Simulation summary

crystal, symmetry, system, theory, remark, result
cubic ordered AlSb₀.₂₅As₀.₇₅, P-43m, "temperature: 300, mass of: As, mass: 121.8", "Boltzmann equation in r²SCAN+rVV10, with As's mass set to 121.8", -, "directionally averaged κL at 300 K from the r2SCAN phonon BTE with one element's mass altered 61.58 W/(m·K); maximum directional κL at 300 K from the r2SCAN phonon Boltzmann transport equation with one element's mass modified 61.58 W/(m·K); lowest directional κL at 300 K (r2SCAN, phonon BTE, mass of one element altered) 61.58 W/(m·K); κL,max/κL,min at 300 K (r²SCAN, BTE, mass of one element modified) 1.00; isotopically pure average lattice thermal conductivity at 300 K (r2SCAN, BTE, one element's mass changed) 62.64 W/(m·K); mean phonon Γ/ω at 300 K (r2SCAN BTE, atomic mass of one species altered) 0.20 %"
ZnInSbSe, R3m, "temperature: 300, mass of: Sb, mass: 74.9", "Boltzmann equation in r²SCAN+rVV10, with Sb's mass set to 74.9", without scattering by electrons, "directionally averaged κL at 300 K from the r2SCAN phonon BTE with one element's mass altered 3.75 W/(m·K); maximum directional κL at 300 K from the r2SCAN phonon Boltzmann transport equation with one element's mass modified 3.87 W/(m·K); lowest directional κL at 300 K (r2SCAN, phonon BTE, mass of one element altered) 3.69 W/(m·K); κL,max/κL,min at 300 K (r²SCAN, BTE, mass of one element modified) 1.05; isotopically pure average lattice thermal conductivity at 300 K (r2SCAN, BTE, one element's mass changed) 3.77 W/(m·K); κL along a at 300 K (BTE, r2SCAN, one element's mass modified) 3.69 W/(m·K)"
Cu2BeSnSe4, I-4, "temperature: 300, grain: 20, mass of: Sn, mass: 64.0", "Boltzmann equation in r²SCAN+rVV10, with Sn's mass set to 64", -, "directionally averaged κL at 300 K from the r2SCAN phonon BTE with one element's mass altered 6.39 W/(m·K); maximum directional κL at 300 K from the r2SCAN phonon Boltzmann transport equation with one element's mass modified 6.41 W/(m·K); lowest directional κL at 300 K (r2SCAN, phonon BTE, mass of one element altered) 6.35 W/(m·K); κL,max/κL,min at 300 K (r²SCAN, BTE, mass of one element modified) 1.01; isotopically pure average lattice thermal conductivity at 300 K (r2SCAN, BTE, one element's mass changed) 6.48 W/(m·K); mean phonon Γ/ω at 300 K (r2SCAN BTE, atomic mass of one species altered) 1.67 %"
Ga3AlN4, Pm, "temperature: 300, mass of: N, mass: 70.0", "Boltzmann equation in r²SCAN+rVV10, with N's mass set to 70", -, "directionally averaged κL at 300 K from the r2SCAN phonon BTE with one element's mass altered 114.52 W/(m·K); maximum directional κL at 300 K from the r2SCAN phonon Boltzmann transport equation with one element's mass modified 129.94 W/(m·K); lowest directional κL at 300 K (r2SCAN, phonon BTE, mass of one element altered) 106.38 W/(m·K); κL,max/κL,min at 300 K (r²SCAN, BTE, mass of one element modified) 1.22; isotopically pure average lattice thermal conductivity at 300 K (r2SCAN, BTE, one element's mass changed) 117.89 W/(m·K); mean phonon Γ/ω at 300 K (r2SCAN BTE, atomic mass of one species altered) 0.21 %"
MgCd2Se3, Imm2, "temperature: 300, mass of: Se, mass: 32.1", "Boltzmann equation in r²SCAN+rVV10, with Se's mass set to 32.1", -, "directionally averaged κL at 300 K from the r2SCAN phonon BTE with one element's mass altered 6.37 W/(m·K); maximum directional κL at 300 K from the r2SCAN phonon Boltzmann transport equation with one element's mass modified 7.64 W/(m·K); lowest directional κL at 300 K (r2SCAN, phonon BTE, mass of one element altered) 5.13 W/(m·K); κL,max/κL,min at 300 K (r²SCAN, BTE, mass of one element modified) 1.49; isotopically pure average lattice thermal conductivity at 300 K (r2SCAN, BTE, one element's mass changed) 6.54 W/(m·K); mean phonon Γ/ω at 300 K (r2SCAN BTE, atomic mass of one species altered) 1.31 %"
ullmannite-type IrSbSe, -, "temperature: 300, mass of: Ir, mass: 102.9", "Boltzmann equation in r²SCAN+rVV10, with Ir's mass set to 102.9", -, "directionally averaged κL at 300 K from the r2SCAN phonon BTE with one element's mass altered 20.78 W/(m·K); maximum directional κL at 300 K from the r2SCAN phonon Boltzmann transport equation with one element's mass modified 20.78 W/(m·K); lowest directional κL at 300 K (r2SCAN, phonon BTE, mass of one element altered) 20.78 W/(m·K); κL,max/κL,min at 300 K (r²SCAN, BTE, mass of one element modified) 1.00; isotopically pure average lattice thermal conductivity at 300 K (r2SCAN, BTE, one element's mass changed) 22.11 W/(m·K); mean phonon Γ/ω at 300 K (r2SCAN BTE, atomic mass of one species altered) 0.19 %"
chalcopyrite copper aluminum disulfide, -, "temperature: 300, mass of: Cu, mass: 27.0", "Boltzmann equation in r²SCAN, with Cu's mass set to 27", -, "directionally averaged κL at 300 K from the r2SCAN phonon BTE with one element's mass altered 12.91 W/(m·K); maximum directional κL at 300 K from the r2SCAN phonon Boltzmann transport equation with one element's mass modified 13.44 W/(m·K); lowest directional κL at 300 K (r2SCAN, phonon BTE, mass of one element altered) 12.64 W/(m·K); κL,max/κL,min at 300 K (r²SCAN, BTE, mass of one element modified) 1.06; isotopically pure average lattice thermal conductivity at 300 K (r2SCAN, BTE, one element's mass changed) 12.95 W/(m·K); mean phonon Γ/ω at 300 K (r2SCAN BTE, atomic mass of one species altered) 1.80 %"
wurtzite-derived zinc silicon nitride, -, "temperature: 300, grain: 20, mass of: Si, mass: 65.4", "Boltzmann equation in r²SCAN, with Si's mass set to 65.4", -, "directionally averaged κL at 300 K from the r2SCAN phonon BTE with one element's mass altered 55.75 W/(m·K); maximum directional κL at 300 K from the r2SCAN phonon Boltzmann transport equation with one element's mass modified 61.51 W/(m·K); lowest directional κL at 300 K (r2SCAN, phonon BTE, mass of one element altered) 50.51 W/(m·K); κL,max/κL,min at 300 K (r²SCAN, BTE, mass of one element modified) 1.22; isotopically pure average lattice thermal conductivity at 300 K (r2SCAN, BTE, one element's mass changed) 58.17 W/(m·K); mean phonon Γ/ω at 300 K (r2SCAN BTE, atomic mass of one species altered) 0.72 %"
tetragonal tantalum borate (TaBO₄), I4₁/amd, "temperature: 300, mass of: B, mass: 92.9", "Boltzmann equation in r²SCAN, with B's mass set to 92.9", -, "directionally averaged κL at 300 K from the r2SCAN phonon BTE with one element's mass altered 37.72 W/(m·K); maximum directional κL at 300 K from the r2SCAN phonon Boltzmann transport equation with one element's mass modified 40.24 W/(m·K); lowest directional κL at 300 K (r2SCAN, phonon BTE, mass of one element altered) 36.46 W/(m·K); κL,max/κL,min at 300 K (r²SCAN, BTE, mass of one element modified) 1.10; isotopically pure average lattice thermal conductivity at 300 K (r2SCAN, BTE, one element's mass changed) 39.51 W/(m·K); mean phonon Γ/ω at 300 K (r2SCAN BTE, atomic mass of one species altered) 0.75 %"
monoclinic Na₂ZnGeO₄, Pc, "temperature: 300, mass of: Na, mass: 6.9", "Boltzmann equation in r²SCAN, with Na's mass set to 6.9", -, "directionally averaged κL at 300 K from the r2SCAN phonon BTE with one element's mass altered 7.96 W/(m·K); maximum directional κL at 300 K from the r2SCAN phonon Boltzmann transport equation with one element's mass modified 9.07 W/(m·K); lowest directional κL at 300 K (r2SCAN, phonon BTE, mass of one element altered) 6.30 W/(m·K); κL,max/κL,min at 300 K (r²SCAN, BTE, mass of one element modified) 1.44; isotopically pure average lattice thermal conductivity at 300 K (r2SCAN, BTE, one element's mass changed) 8.07 W/(m·K); mean phonon Γ/ω at 300 K (r2SCAN BTE, atomic mass of one species altered) 1.90 %"
cubic germanium disulfide (GeS₂), Fd-3m, "temperature: 300, mass of: Ge, mass: 118.7", "Boltzmann equation in r²SCAN, with Ge's mass set to 118.7", -, "directionally averaged κL at 300 K from the r2SCAN phonon BTE with one element's mass altered 4.75 W/(m·K); maximum directional κL at 300 K from the r2SCAN phonon Boltzmann transport equation with one element's mass modified 4.75 W/(m·K); lowest directional κL at 300 K (r2SCAN, phonon BTE, mass of one element altered) 4.75 W/(m·K); κL,max/κL,min at 300 K (r²SCAN, BTE, mass of one element modified) 1.00; isotopically pure average lattice thermal conductivity at 300 K (r2SCAN, BTE, one element's mass changed) 4.82 W/(m·K); mean phonon Γ/ω at 300 K (r2SCAN BTE, atomic mass of one species altered) 3.50 %"
tetragonal ordered ZnTe₀.₈S₀.₂, I-4, "temperature: 300, mass of: S, mass: 127.6", "Boltzmann equation in r²SCAN, with S's mass set to 127.6", -, "directionally averaged κL at 300 K from the r2SCAN phonon BTE with one element's mass altered 12.87 W/(m·K); maximum directional κL at 300 K from the r2SCAN phonon Boltzmann transport equation with one element's mass modified 13.07 W/(m·K); lowest directional κL at 300 K (r2SCAN, phonon BTE, mass of one element altered) 12.47 W/(m·K); κL,max/κL,min at 300 K (r²SCAN, BTE, mass of one element modified) 1.05; isotopically pure average lattice thermal conductivity at 300 K (r2SCAN, BTE, one element's mass changed) 13.22 W/(m·K); mean phonon Γ/ω at 300 K (r2SCAN BTE, atomic mass of one species altered) 0.86 %"
Li2GeSe3, Cmc21, "temperature: 300, mass of: Se, mass: 127.6", "Boltzmann equation in r²SCAN, with Se's mass set to 127.6", -, "directionally averaged κL at 300 K from the r2SCAN phonon BTE with one element's mass altered 2.36 W/(m·K); maximum directional κL at 300 K from the r2SCAN phonon Boltzmann transport equation with one element's mass modified 2.73 W/(m·K); lowest directional κL at 300 K (r2SCAN, phonon BTE, mass of one element altered) 2.02 W/(m·K); κL,max/κL,min at 300 K (r²SCAN, BTE, mass of one element modified) 1.35; isotopically pure average lattice thermal conductivity at 300 K (r2SCAN, BTE, one element's mass changed) 2.40 W/(m·K); mean phonon Γ/ω at 300 K (r2SCAN BTE, atomic mass of one species altered) 2.70 %"
ZnMnGa4S8, P-4, "temperature: 300, mass of: Ga, mass: 27.0", "Boltzmann equation in r²SCAN+rVV10, with Ga's mass set to 27", without scattering by spins, "directionally averaged κL at 300 K from the r2SCAN phonon BTE with one element's mass altered 10.50 W/(m·K); maximum directional κL at 300 K from the r2SCAN phonon Boltzmann transport equation with one element's mass modified 11.35 W/(m·K); lowest directional κL at 300 K (r2SCAN, phonon BTE, mass of one element altered) 10.07 W/(m·K); κL,max/κL,min at 300 K (r²SCAN, BTE, mass of one element modified) 1.13; isotopically pure average lattice thermal conductivity at 300 K (r2SCAN, BTE, one element's mass changed) 10.72 W/(m·K); κL along a at 300 K (BTE, r2SCAN, one element's mass modified) 10.07 W/(m·K)"
tetragonal CuGa₂AsTe₂, I-4m2, "temperature: 300, mass of: Te, mass: 70.0", "Boltzmann equation in r²SCAN, with Te's mass set to 70", -, "directionally averaged κL at 300 K from the r2SCAN phonon BTE with one element's mass altered 13.21 W/(m·K); maximum directional κL at 300 K from the r2SCAN phonon Boltzmann transport equation with one element's mass modified 14.79 W/(m·K); lowest directional κL at 300 K (r2SCAN, phonon BTE, mass of one element altered) 10.04 W/(m·K); κL,max/κL,min at 300 K (r²SCAN, BTE, mass of one element modified) 1.47; isotopically pure average lattice thermal conductivity at 300 K (r2SCAN, BTE, one element's mass changed) 13.38 W/(m·K); mean phonon Γ/ω at 300 K (r2SCAN BTE, atomic mass of one species altered) 1.27 %"
La3AlO6, Cmc21, "temperature: 300, mass of: Al, mass: 114.8", "Boltzmann equation in r²SCAN, with Al's mass set to 114.8", -, "directionally averaged κL at 300 K from the r2SCAN phonon BTE with one element's mass altered 2.79 W/(m·K); maximum directional κL at 300 K from the r2SCAN phonon Boltzmann transport equation with one element's mass modified 3.45 W/(m·K); lowest directional κL at 300 K (r2SCAN, phonon BTE, mass of one element altered) 2.18 W/(m·K); κL,max/κL,min at 300 K (r²SCAN, BTE, mass of one element modified) 1.58; isotopically pure average lattice thermal conductivity at 300 K (r2SCAN, BTE, one element's mass changed) 2.79 W/(m·K); mean phonon Γ/ω at 300 K (r2SCAN BTE, atomic mass of one species altered) 2.60 %"
Zn3BeTe4, I-42m, "temperature: 300, mass of: Be, mass: 65.4", "Boltzmann equation in r²SCAN+rVV10, with Be's mass set to 65.4", -, "directionally averaged κL at 300 K from the r2SCAN phonon BTE with one element's mass altered 15.74 W/(m·K); maximum directional κL at 300 K from the r2SCAN phonon Boltzmann transport equation with one element's mass modified 16.01 W/(m·K); lowest directional κL at 300 K (r2SCAN, phonon BTE, mass of one element altered) 15.18 W/(m·K); κL,max/κL,min at 300 K (r²SCAN, BTE, mass of one element modified) 1.05; isotopically pure average lattice thermal conductivity at 300 K (r2SCAN, BTE, one element's mass changed) 16.31 W/(m·K); mean phonon Γ/ω at 300 K (r2SCAN BTE, atomic mass of one species altered) 0.72 %"
LiAlSe2, Pna21, "temperature: 300, mass of: Li, mass: 72.0", "Boltzmann equation in r²SCAN, with Li's mass set to 72", -, "directionally averaged κL at 300 K from the r2SCAN phonon BTE with one element's mass altered 3.89 W/(m·K); maximum directional κL at 300 K from the r2SCAN phonon Boltzmann transport equation with one element's mass modified 4.06 W/(m·K); lowest directional κL at 300 K (r2SCAN, phonon BTE, mass of one element altered) 3.73 W/(m·K); κL,max/κL,min at 300 K (r²SCAN, BTE, mass of one element modified) 1.09; isotopically pure average lattice thermal conductivity at 300 K (r2SCAN, BTE, one element's mass changed) 3.96 W/(m·K); mean phonon Γ/ω at 300 K (r2SCAN BTE, atomic mass of one species altered) 1.70 %"
orthorhombic Ca₂HfO₄, Pbam, "temperature: 300, mass of: Hf, mass: 134.9", "Boltzmann equation in r²SCAN, with Hf's mass set to 134.9", -, "directionally averaged κL at 300 K from the r2SCAN phonon BTE with one element's mass altered 9.38 W/(m·K); maximum directional κL at 300 K from the r2SCAN phonon Boltzmann transport equation with one element's mass modified 14.71 W/(m·K); lowest directional κL at 300 K (r2SCAN, phonon BTE, mass of one element altered) 6.50 W/(m·K); κL,max/κL,min at 300 K (r²SCAN, BTE, mass of one element modified) 2.26; isotopically pure average lattice thermal conductivity at 300 K (r2SCAN, BTE, one element's mass changed) 9.45 W/(m·K); mean phonon Γ/ω at 300 K (r2SCAN BTE, atomic mass of one species altered) 1.88 %"
tetragonal thorium oxyselenide (ThOSe), P4/nmm, "temperature: 300, mass of: Se, mass: 32.1", "Boltzmann equation in r²SCAN, with Se's mass set to 32.1", -, "directionally averaged κL at 300 K from the r2SCAN phonon BTE with one element's mass altered 8.11 W/(m·K); maximum directional κL at 300 K from the r2SCAN phonon Boltzmann transport equation with one element's mass modified 9.84 W/(m·K); lowest directional κL at 300 K (r2SCAN, phonon BTE, mass of one element altered) 4.64 W/(m·K); κL,max/κL,min at 300 K (r²SCAN, BTE, mass of one element modified) 2.12; isotopically pure average lattice thermal conductivity at 300 K (r2SCAN, BTE, one element's mass changed) 8.17 W/(m·K); mean phonon Γ/ω at 300 K (r2SCAN BTE, atomic mass of one species altered) 1.43 %"
tetragonal NaGd₄S₅, I4/m, "temperature: 300, mass of: S, mass: 128.0", "Boltzmann equation in r²SCAN, with S's mass set to 128", "without scattering by electrons or spins; metallic, and in good metals electrons carry most of the heat; the lattice part leaves out scattering by electrons, so may be too high", "directionally averaged κL at 300 K from the r2SCAN phonon BTE with one element's mass altered 13.67 W/(m·K); maximum directional κL at 300 K from the r2SCAN phonon Boltzmann transport equation with one element's mass modified 17.43 W/(m·K); lowest directional κL at 300 K (r2SCAN, phonon BTE, mass of one element altered) 11.79 W/(m·K); κL,max/κL,min at 300 K (r²SCAN, BTE, mass of one element modified) 1.48; isotopically pure average lattice thermal conductivity at 300 K (r2SCAN, BTE, one element's mass changed) 14.03 W/(m·K); κL along a at 300 K (BTE, r2SCAN, one element's mass modified) 11.79 W/(m·K)"
tetragonal Cu₂InAlS₄, I-42m, "temperature: 300, mass of: Al, mass: 69.7", "Boltzmann equation in r²SCAN, with Al's mass set to 69.7", -, "directionally averaged κL at 300 K from the r2SCAN phonon BTE with one element's mass altered 7.84 W/(m·K); maximum directional κL at 300 K from the r2SCAN phonon Boltzmann transport equation with one element's mass modified 8.36 W/(m·K); lowest directional κL at 300 K (r2SCAN, phonon BTE, mass of one element altered) 6.81 W/(m·K); κL,max/κL,min at 300 K (r²SCAN, BTE, mass of one element modified) 1.23; isotopically pure average lattice thermal conductivity at 300 K (r2SCAN, BTE, one element's mass changed) 7.88 W/(m·K); mean phonon Γ/ω at 300 K (r2SCAN BTE, atomic mass of one species altered) 2.30 %"
tetragonal ZnIn₂SnP₄, I-42m, "temperature: 300, mass of: P, mass: 75.0", "Boltzmann equation in r²SCAN+rVV10, with P's mass set to 75", -, "directionally averaged κL at 300 K from the r2SCAN phonon BTE with one element's mass altered 22.12 W/(m·K); maximum directional κL at 300 K from the r2SCAN phonon Boltzmann transport equation with one element's mass modified 22.21 W/(m·K); lowest directional κL at 300 K (r2SCAN, phonon BTE, mass of one element altered) 22.07 W/(m·K); κL,max/κL,min at 300 K (r²SCAN, BTE, mass of one element modified) 1.01; isotopically pure average lattice thermal conductivity at 300 K (r2SCAN, BTE, one element's mass changed) 22.39 W/(m·K); mean phonon Γ/ω at 300 K (r2SCAN BTE, atomic mass of one species altered) 0.94 %"
tetragonal Cd₄BeTe₅, I-4, "temperature: 300, grain: 20, mass of: Cd, mass: 24.3", "Boltzmann equation in r²SCAN, with Cd's mass set to 24.3", -, "directionally averaged κL at 300 K from the r2SCAN phonon BTE with one element's mass altered 7.08 W/(m·K); maximum directional κL at 300 K from the r2SCAN phonon Boltzmann transport equation with one element's mass modified 7.35 W/(m·K); lowest directional κL at 300 K (r2SCAN, phonon BTE, mass of one element altered) 6.55 W/(m·K); κL,max/κL,min at 300 K (r²SCAN, BTE, mass of one element modified) 1.12; isotopically pure average lattice thermal conductivity at 300 K (r2SCAN, BTE, one element's mass changed) 7.26 W/(m·K); mean phonon Γ/ω at 300 K (r2SCAN BTE, atomic mass of one species altered) 1.12 %"